* cubic PtCu₂Al [F4̄3m]: vdW-DF-C09 (remark: without LO-TO splitting) maximum zone-center phonon frequency (no LO-TO splitting) 299 cm^-1
* monoclinic CdCN₂ [C2/m]: PET-OMAD-S (machine-learned potential) bulk modulus B 92 GPa
* Heusler Co₂MnSb [Fm3̄m], at 6 GPa: HSE06 density of states N(E) averaged over approximately EF ± 0.2 eV 0.158 states/eV per atom, spin polarization near the Fermi level 79.91 %, largest on-site spin moment 3.828 Bohr magnetons
* trigonal Cd₃Hg₂ZnS₆ [P3m1]: PBEsol bulk modulus B 62 GPa
* trigonal AlGeO₃ [P3̄1m]: GW (G0W0 from r2SCAN) calculated Eg 6.21 eV
* KSrHgP [F-43m]: PBEsol me* 0.19 m_0
* tetragonal YIr₂Sn [I4/mmm]: HSE06 Debye temperature ΘD from the average sound velocity 316.2 K
* tetragonal CuGa₂AsS₂ [I4̄m2], +2% uniaxial strain along [100], other dimensions held: HSE06 average nearest-neighbor distance ⟨dNN⟩ 2.363 Å, shortest bond length from S to its first coordination sphere 2.347 Å
* MgTiIrPt [I-4m2]: LDA (remark: doubtful: it includes the strain energy of another functional's geometry) enthalpy of formation -0.81 eV atom⁻¹
* tetragonal La₁₀CuAu [I4/mmm]: LDA (VWN) density of states N(E) averaged over approximately EF ± 0.4 eV 1.493 states/eV per atom
* tetragonal WPt₃In₂ [P4/mmm]: HSEsol bulk modulus B 217 GPa
* tetragonal Ba₄Sc₄As₃P [I4mm]: r2SCAN atomic volume 33.5 A^3/atom